DFT results

- bare W(110) slab, reaction ZrCp(NMe2)3 → Zr(C5H5)(NMe2)2* + NMe2* (ZrCp(NMe2)3 = (cyclopentadienyl)tris(dimethylamido)zirconium), 1.13 nm² cell: rev-vdW-DF2//r2SCAN+rVV10 (remark: r2SCAN+rVV10 missed its lab check on barriers; crowded by its periodic images) transition-state energy relative to the separated reactants -2.68 eV
- amorphous Si3N4, surface groups: 4.3 NH2/nm² + 4.3 NH/nm², reaction [C5H7O2]* + MoCp2H2 → H* + [C5H7O2]MoH(C5H5)2 (MoCp2H2 = bis(cyclopentadienyl)dihydridomolybdenum) at a full inhibitor layer of acetylacetone (enol) (bound by Hacac + NH2* → C5H7O2* + NH3; 3.4 per nm²), less one molecule per cell,, 1.16 nm² cell: HSE06-D3(BJ)//r2SCAN+rVV10 (remark: not checked against measurements; a higher saddle may lie on the way; a spectator ligand has slipped on or left its metal; an unconfirmed saddle; its edge-sharing tetrahedra may be unusually reactive; one patch of a glass that a learned potential made; the slab has a lower form) transition-state energy relative to the separated reactants 4.16 eV, activation barrier relative to the adsorbed state 4.93 eV
- amorphous SiO2 with 4.1 OH per nm², reaction [C2H5O]* + MoO2Cl2 → Cl* + [C2H5O]MoO2Cl at a full inhibitor layer of ethanol (bound by EtOH + OH* → C2H5O* + H2O; 3.4 per nm²), less one molecule per cell,, 1.45 nm² cell: HSE06-D3(BJ)//r2SCAN+rVV10 (remark: not checked against measurements; one patch of a glass that a learned potential made; the slab has a lower form) transition-state energy relative to the separated reactants 0.57 eV, activation barrier relative to the adsorbed state 1.31 eV, ΔEr for forming the adsorbed products from the non-interacting reactants -0.03 eV, energy of the separated products relative to the separated reactants 0.46 eV
- bare Mo(110) slab, reaction MoCl5 → MoCl4* + Cl* at a full inhibitor layer of butyl(dimethylamino)dimethylsilane (bound by SiMe2(nBu)(NMe2) → SiC8H20N* + ½ H2; 2.0 per nm²), less one molecule per cell,, 1.54 nm² cell: r2SCAN+rVV10 (remark: not checked against measurements; from a constrained structure, not a true saddle) transition-state energy relative to the separated reactants -6.63 eV, activation barrier relative to the adsorbed state 0.14 eV
- amorphous HfO2 with 6.7 OH per nm², reaction Ti(NMe2)4 → Ti(NMe2)3* + NMe2* (Ti(NMe2)4 = tetrakis(dimethylamido)titanium), 1.19 nm² cell: HSE06-D3(BJ)//r2SCAN+rVV10 (remark: r2SCAN+rVV10 missed its lab check on barriers; a lower path may exist; one patch of a glass that a learned potential made) transition-state energy relative to the separated reactants -0.70 eV
- bare TiN(100) slab, reaction [CH3O]* + Hf(NMe2)4 → NMe2* + [CH3O]Hf(NMe2)3 (Hf(NMe2)4 = tetrakis(dimethylamido)hafnium) at a full inhibitor layer of trimethoxy(propyl)silane (bound by Si(nPr)(OMe)3 → SiC5H13O2* + CH3O*; 1.7 per nm²), less one molecule per cell,, 1.78 nm² cell: r2SCAN+rVV10 (remark: not checked against measurements; from a constrained structure, not a true saddle; its electronic state is in doubt; the constraint may raise the top; the products lie above the transition state) transition-state energy relative to the separated reactants -0.77 eV
- amorphous Al2O3 with 7.2 OH per 100 Å² of surface, reaction MoF6 → MoF5* + F* at a full inhibitor layer of acetic acid (bound by AcOH + OH* → C2H3O2* + H2O; 5.4 per nm²), less one molecule per cell,, 1.11 nm² cell: HSE06-D3(BJ)//r2SCAN+rVV10 (remark: not checked against measurements; one patch of a glass that a learned potential made; the reference layer relaxed to a lower form; the slab has a lower form) transition-state energy relative to the separated reactants 1.13 eV, activation barrier relative to the adsorbed state 1.67 eV, shift of the transition-state energy by the inhibitor, inhibited less uninhibited surface, each at its best site 3.00 eV
- bare Ru(0001) slab, reaction HfCp(OMe)3 → C8H13HfO3* + H* (by C-H scission; HfCp(OMe)3 = (cyclopentadienyl)trimethoxohafnium) at a full inhibitor layer of aniline (bound by aniline → C6H6N* + ½ H2; 1.9 per nm²), less one molecule per cell,, 1.57 nm² cell: optB88-vdW//r2SCAN+rVV10 (remark: not checked against measurements) transition-state energy relative to the separated reactants -1.01 eV, activation barrier relative to the adsorbed state 0.53 eV, shift of the transition-state energy by the inhibitor, inhibited less uninhibited surface, each at its best site 0.80 eV, ΔEr for forming the adsorbed products from the non-interacting reactants -2.07 eV
- F-doped silicon oxide (SiOF) with 7 at.% F (amorphous Si36F8O68 model), reaction Si-F + H2 → Si-H + HF of one molecule with one Si-F bond, at one 1.58 Å bond picked for a low product, with the attacked Si bonded to 1 F and 3 O, and the leaving F to 1 Si: r2SCAN on r2SCAN+rVV10 geometries (remark: barely checked against measurements; the glass is a bond-switching model; probably about 0.2 eV too low, to judge by coupled cluster on molecules) reaction barrier measured from the free molecule and the empty glass 2.90 eV, ΔE‡ relative to the molecule's lowest minimum beside the bond 2.74 eV
- Na2Si2O5 glass, reaction Si-O + H2O → Si-OH + H-O of one molecule with one Si-O bond, at one 1.67 Å bond picked for a low product, with the attacked Si bonded to 4 O, and the leaving O to 2 Si and 1 Na at angles of 92° and 150° to the bond: r2SCAN on r2SCAN+rVV10 geometries (remark: barely checked against measurements; a learned potential made the glass; other bonds change too; probably about 0.2 eV too low, to judge by coupled cluster on molecules; the search is unsure in glasses with a metal) reaction barrier measured from the free molecule and the empty glass 0.84 eV
- Si22C22O33H66 supercell representing low-k OSG (SiCOH) with one terminal methyl per Si, reaction Si-O + H2 → Si-H + H-O of one molecule with one Si-O bond, at one 1.63 Å bond picked for a low product, with the attacked Si bonded to 3 O and 1 C, and the leaving O to 2 Si at an angle of 135° to the bond: r2SCAN on r2SCAN+rVV10 geometries (remark: barely checked against measurements; the glass is a bond-switching model; probably about 0.2 eV too low, to judge by coupled cluster on molecules) reaction barrier measured from the free molecule and the empty glass 2.61 eV, ΔE‡ relative to the molecule's lowest minimum beside the bond 2.27 eV
- amorphous TiO2 with 4.1 OH per 100 Å² of surface, reaction Ru(tmm)(CO)3 → Ru(tmm)(CO)2* + CO (Ru(tmm)(CO)3 = tricarbonyl(trimethylenemethane)ruthenium) at a full inhibitor layer of ethanol (bound by EtOH + OH* → C2H5O* + H2O; 4.1 per nm²), less one molecule per cell,, 1.46 nm² cell: r2SCAN+rVV10 (remark: not checked against measurements; an unconfirmed saddle; one patch of a glass that a learned potential made) transition-state energy relative to the separated reactants 1.11 eV, activation barrier relative to the adsorbed state 1.74 eV, shift of the transition-state energy by the inhibitor, inhibited less uninhibited surface, each at its best site 0.13 eV
- bare Cu(111) slab, reaction Hf(NMe2)4 → C8H23HfN4* + H* (by C-H scission; Hf(NMe2)4 = tetrakis(dimethylamido)hafnium) at a full inhibitor layer of thiophene (bound by thiophene → C4H3S* + ½ H2; 4.7 per nm²), 1.48 nm² cell: optB88-vdW//r2SCAN+rVV10 (remark: not checked against measurements; an unconfirmed saddle; the inhibitors move aside, over an unknown barrier) transition-state energy relative to the separated reactants 1.21 eV, activation barrier relative to the adsorbed state 1.93 eV
- pristine C54-TiSi2(001), reaction [C4H7O]* + Hf(NMe2)4 → NMe2* + [C4H7O]Hf(NMe2)3* (Hf(NMe2)4 = tetrakis(dimethylamido)hafnium) at a full inhibitor layer of butanal (bound by butanal → C4H7O* + H*; 3.8 per nm²), less one molecule per cell,, 1.57 nm² cell: r2SCAN+rVV10 (remark: not checked against measurements; an unconfirmed saddle; the slab has a lower form) transition-state energy relative to the separated reactants -0.02 eV, activation barrier relative to the adsorbed state 0.99 eV
- hydroxylated monoclinic ZrO2(-111), with 4.5 bridging OH per nm², reaction Ru(tmm)(CO)3 → Ru(tmm)(CO)2* + CO (Ru(tmm)(CO)3 = tricarbonyl(trimethylenemethane)ruthenium) at a full inhibitor layer of acetic acid (bound by AcOH + OH* → C2H3O2* + H2O; 4.5 per nm²), 1.33 nm² cell: rev-vdW-DF2//r2SCAN+rVV10 (remark: not checked against measurements; from a constrained structure, not a true saddle) transition-state energy relative to the separated reactants 3.05 eV, activation barrier relative to the adsorbed state 3.64 eV, shift of the transition-state energy by the inhibitor, inhibited less uninhibited surface, each at its best site 2.13 eV
- bare Co(0001) slab, reaction Ru(C6H6)(chd) → C12H13Ru* + H* (by C-H scission; Ru(C6H6)(chd) = (benzene)(1,3-cyclohexadiene)ruthenium), 0.84 nm² cell: RPBE//r2SCAN+rVV10 (remark: r2SCAN+rVV10 missed its lab check on barriers; a higher saddle may lie on the way; crowded by its periodic images) transition-state energy relative to the separated reactants 1.77 eV
- Si(100)-2×1:H, with a single H on every dimer atom, reaction Ru(tmm)(CO)3 → Ru(tmm)(CO)2* + CO (Ru(tmm)(CO)3 = tricarbonyl(trimethylenemethane)ruthenium) at a full inhibitor layer of butylphosphonic acid (bound by BuPO3H2 + H* → PC4H10O3* + H2; 5.1 per nm²), 1.18 nm² cell: optB88-vdW//r2SCAN+rVV10 (remark: not checked against measurements; a surface atom is drawn up, over an unknown barrier; from a constrained structure, not a true saddle; its electronic state is in doubt; other bonds change too) transition-state energy relative to the separated reactants 4.62 eV, activation barrier relative to the adsorbed state 5.23 eV, shift of the transition-state energy by the inhibitor, inhibited less uninhibited surface, each at its best site 3.55 eV
- amorphous MoO3 slab with a surface OH density of 4.1 per nm², modeling the native oxide on molybdenum, reaction O-H* + HfCl4 → O-HfCl3* + HCl at a full inhibitor layer of aniline (bound by aniline + OH* → C6H6N* + H2O; 2.7 per nm²), less one molecule per cell,, 1.46 nm² cell: r2SCAN+rVV10 (remark: not checked against measurements; from a constrained structure, not a true saddle; one patch of a glass that a learned potential made) transition-state energy relative to the separated reactants -0.82 eV, activation barrier relative to the adsorbed state 0.55 eV, shift of the transition-state energy by the inhibitor, inhibited less uninhibited surface, each at its best site -0.14 eV